{"compound": "MoSi3C4", "space_group": "P3m1", "system": "Si(Mo)^{×}, supercell size: 32 atoms, reference: pure elements", "method": "LAK", "remark": "doubtful: it includes the strain energy of another functional's geometry", "formation enthalpy [eV]": -0.65}
{"compound": "W3MoGeSi7", "space_group": "Pmm2", "system": "neutral Ge-on-W antisite (next to 1 Ge and 9 Si), 24-atom cell, from the pure elements", "method": "r2SCAN meta-GGA", "formation enthalpy [eV]": 5.84}
{"compound": "Mo4S3Se3Te2", "space_group": "P3m1", "system": "Te(Se)^{×} (site 1 of 3), supercell size: 36 atoms, reference: pure elements", "method": "PBE+D3(BJ)", "formation enthalpy [eV]": 0.70}
{"compound": "L21 NbRu2Al", "system": "V(Ru)^{×}, supercell size: 32 atoms, reference: pure elements", "method": "PET-MAD-S 1.6 (machine-learned potential)", "formation enthalpy [eV]": 2.21}
{"compound": "Sb2SeTe2", "space_group": "R3m", "system": "V(Te)^{×} (3-fold site), supercell size: 35 atoms, reference: pure elements", "method": "PBE+D3(BJ)", "formation enthalpy [eV]": 1.60}
{"compound": "CaPbF4", "space_group": "R-3m", "system": "V(Pb)^{×}, -1% biaxial strain in the (0001) plane (cubic {111}), 24-atom supercell, referenced to the pure elements", "method": "SevenNet-l3i5 (machine-learned potential)", "formation enthalpy [eV]": 5.19}
{"compound": "Pt3PdSi4", "space_group": "Pm", "system": "neutral Pd vacancy, 32-atom cell, from the pure elements", "method": "DFT (PBEsol)", "formation enthalpy [eV]": 1.80}
{"compound": "TlInN2", "space_group": "P3m1", "system": "In(Tl)^{×} (site 2 of 2), supercell size: 32 atoms, reference: pure elements", "method": "PBE+D3(BJ)", "remark": "doubtful: it includes the strain energy of another functional's geometry", "formation enthalpy [eV]": -1.77}